Q: What does HSE06@PBE give for the barium calcium sulfide BaCa₂S₃ in P-3m1?
A: The theoretical Eg is 3.02 eV.

Task: estimate the DFT-PBE result for a sheet of HfSSe.
Answer: theoretical Eg 0.86 eV

Task: estimate the SCAN result for the zirconium titanium sulfide ZrTiS₄ in Cmmm (remark: doubtful: the gap is so narrow that the bands may be crossed or inverted).
Answer: theoretical Eg 0.14 eV

Task: estimate the DFT-PBE result for the (11-20) surface of Ga2Al2N3P in P3m1 (6.6 Å film).
Answer: theoretical Eg 1.25 eV